DFT results

Zr$_{3}$Hf$_{3}$GeSi$_{2}$ [P$\bar{6}$2m] | DFT (r2SCAN) | V/N: 19 Å³/atom
CsKCd$_{2}$Sb$_{2}$ [P$\bar{3}$m1], indium dopant on a cadmium site, 1 in 8 | hybrid DFT (HSE06) (remark: doubtful: a missing or small moment may come from starting with too little spin, or none) | calculated electronic gap between occupied and empty levels: 0.000 eV | net magnetic moment of the simulation cell (spin only): 0.000 μB | largest local spin magnetic moment μ$_{spin}$: 0.000 μB
(010)-oriented WRh$_{2}$ surface [Pnma], 8.7 Å film | DFT (PBEsol) | surface energy: 2.9 J/m²
Cu$_{2}$GeTe$_{3}$ [Cc], gallium dopant on a germanium site, 1 in 6 | WC | electronic density of states near the Fermi level (within about 0.4 eV): 0.267 states/eV per atom
Pd$_{13}$Cu$_{3}$ [Amm2], platinum dopant on a palladium site (site 3 of 7), 1 in 26 | HISS | electronic density of states near the Fermi level (within about 0.4 eV): 0.729 states/eV per atom
WPd$_{3}$Cu$_{2}$ [P4/mmm] | DFT (PBEsol) | elastic modulus C$_{33}$: 239.0 GPa | elastic modulus C$_{44}$: 126.6 GPa | ν$_{H}$: 0.328 | polycrystalline longitudinal sound velocity: 4.995 km/s | shear sound speed (polycrystalline): 2.526 km/s | Θ$_{D}$ (elastic): 353.0 K
delafossite AgInO2 [R-3m], As substituting for In, 1 in 7 | DFT (PBEsol) | substitution energy E$_{sub}$: 1.7 eV
(110)-oriented MoNi$_{2}$Cu surface [P4/mmm], 3.7 Å film | DFT (PBEsol) | work function φ: 4.8 eV
HfZrCN [P4mm], neutral hafnium vacancy (next to 4 C and 2 N), 48-atom cell | rev-vdW-DF2 | electronic density of states near the Fermi level (within about 0.4 eV): 0.233 states/eV per atom
La$_{4}$P$_{3}$F [Cmmm], sulfur dopant on a phosphorus site (site 2 of 2), 1 in 12 | DFT (PBEsol) | substitution energy E$_{sub}$: -1.3 eV
(001)-oriented Pb$_{4}$SnTe$_{5}$ surface [I4/mmm], 16.0 Å film | DFT (PBEsol) | valence band maximum below the vacuum level: 4.3 eV
Y2ScN3 [P-3m1], (11-20) surface, 10.0 Å film | SOGGA (remark: doubtful: it includes the strain energy of another functional's geometry) | surface energy: 2.3 J/m²
Ag$_{2}$GeSiS$_{4}$ [Pmn2$_{1}$] | DFT (LDA) | hole conductivity effective mass (directional harmonic mean): 0.505 mₑ
(11$\bar{2}$0)-oriented Ca$_{2}$Ni$_{3}$CuSi$_{2}$ surface [P3m1], 4.0 Å film | hybrid DFT (HSE06) | work function φ: 3.5 eV
HfWO5 [Pm], neutral W vacancy (site 2 of 2), 28-atom cell, from the pure elements | BEEF-vdW (remark: doubtful: it includes the strain energy of another functional's geometry) | formation energy E$_{f}$: 14.9 eV
(100)-oriented MoCr$_{4}$ surface [I4/m], 9.7 Å film | DFT (PBEsol) | surface energy: 3.5 J/m²